DFT results

Hf2TaW2N5 (P3m1), on the lattice of Ti2TaW2N5 by HSEsol+SOC → density of states within about 0.2 eV of the Fermi energy 0.211 states/eV per atom